Simulation summary

Within Boltzmann transport with scattering in proportion to the density of states (r²SCAN's bands fitted to HSE06's, with spin-orbit coupling), cubic inverse perovskite Sr<sub>3</sub>SiO (temperature: 300, bands: hse06, doping: 20) is found to have a S (n-type, 10²⁰ cm⁻³, 300 K, τ ∝ 1/DOS) of -8 uV/K and a p-type Seebeck coefficient S (10²⁰ cm⁻³, 300 K, DOS-proportional scattering) of 16 uV/K. Ag2HgGeTe4 (space group I-4) was studied in Boltzmann transport with scattering in proportion to the density of states (r²SCAN's bands fitted to HSE06's, with spin-orbit coupling), where its S (n-type, 10²⁰ cm⁻³, 300 K, τ ∝ 1/DOS) equals 41 uV/K and its p-type Seebeck coefficient S (10²⁰ cm⁻³, 300 K, DOS-proportional scattering) equals 57 uV/K.